First-principles data

Formula; Case; Method; Remark; abs(ΔE) between the two domains [eV]
substitutional Al_Hf defect at the (010) 180° domain wall of Pca2_1 Hf0.5Zr0.5O2; tetragonal pattern maintained, polar layers aligned, layer-by-layer cation ordering along c, -2% biaxial strain orthogonal to the polar axis, defect charge q = -1, located at (0, 0, 0) of the non-polar parent cell, one defect per 53 Å² of wall; LDA on r2SCAN+rVV10 geometries; "not checked against measurements; uncorrected for its images' field, which can attract the wall"; 0.040